{"compound": "tetragonal Ge4As3P", "space_group": "I4mm, no. 107", "method": "PBEsol", "density of states within about 0.4 eV of the Fermi level [states/eV per atom]": 0.266, "highest zone-centre vibration of the computed cell [cm⁻¹]": 309.8, "energy of mixing from GeP and GeAs in the I4mm structure [meV/atom]": 10.2}